product complex of the gas-phase ligand exchange Co(Me-amd)2 + Al(CH3)3 → Co(Me-amd)(CH3) + Al(Me-amd)(CH3)2, quartet; Me-amd: N,N'-dimethylacetamidinate by ωB97X-D3(BJ) -> Co–N distance (bond broken in the reaction) 2.11 angstrom, MBO(Co–N) for the bond broken during the reaction 0.69, Al–C distance (bond broken in the reaction) 4.78 angstrom, MBO(Al–C) for the bond broken during the reaction 0.00, Co-C internuclear distance for the bond formed in going from reactants to products 2.00 angstrom, Co-C Mayer bond order (bond formed by the reaction) 1.04
an intermediate of the gas-phase ligand exchange Co(Me-amd)2 + AlCl3 → Co(Me-amd)Cl + Al(Me-amd)Cl2, quartet, with both the old and the new bonds; Me-amd: N,N'-dimethylacetamidinate by ωB97X-D3(BJ) -> Co–N distance (bond broken in the reaction) 2.02 angstrom, MBO(Co–N) for the bond broken during the reaction 0.55, Al–Cl distance (bond broken in the reaction) 2.17 angstrom, MBO(Al–Cl) for the bond broken during the reaction 0.91, Co-Cl internuclear distance for the bond formed in going from reactants to products 2.52 angstrom, Co-Cl Mayer bond order (bond formed by the reaction) 0.33
the gas-phase protolysis CoCl2 + (CH3)2NNH2 → Co(CH3N(CH3)NH)Cl + HCl by ωB97X-D3(BJ) -> d(Co–N) of the new bond in the first product 1.81 angstrom, Mayer bond order of the new Co-N bond in the first product 1.20, q$_{Hirshfeld}$(Co) in product 1 0.35 e, new H–Cl bond length in the second product 1.28 angstrom, BO_Mayer(H–Cl) of the new bond in product 2 0.99